Calculated properties

When the reaction In(N2H4)* + 3 F* → In vacancy + InF3(N2H4)(g) at a top In atom (originally bonded to 3 O and 3 F) on fluorinated In2O3(111) surface of the bixbyite phase at a F coverage of 3.4 nm⁻² (cell area 1.78 nm²) is calculated with HSE06-D3(BJ)//r²SCAN+rVV10 (remark: not checked against measurements; a state may be metastable), the desorption energy of the etch product is 5.53 eV.

When a surface Al atom (bonded to 9 Al, and to N of the adsorbate; 0.2 Å above the adsorbate-free surface's top heavy atom; one of 2 alike) beside the adsorbed product of the step N2H4 → NH2* + NH2* (N2H4 dissociates at its N-N bond) on clean Al(111) (areal coverage of 0.91 per square nanometer) is calculated with PBEsol ΔSCF on r²SCAN+rVV10 geometries (remark: its lab check passed, but had no case like this; the product may have lower forms), the core-level Al 2p3/2 binding energy (from the Fermi level, calibrated to one measured line) is 73.06 eV and the core-level Al 2p3/2 binding-energy shift (relative to the substrate's own line) is 0.42 eV.